According to LDA, ordered Zr0.5Ti0.5O2 (Cm) (under biaxial strain of +3% in the (001) plane, other dimensions fixed) has an average electron effective mass of 0.68 mₑ.
According to GGA-PBEsol, ZrGeSi2O8 (C2/m) (at 6 GPa) has a hole effective mass (harmonic mean over directions) of 1.466 mₑ.
According to PET-OMAD-S (machine-learned potential), ScSbSe3 (R3m) (at 8 GPa) has an atomic volume of 21 Å^3/atom.
According to LDA, Pb2SbTaO6 (Amm2) has a calculated direct gap E_g,dir of 1.047 eV.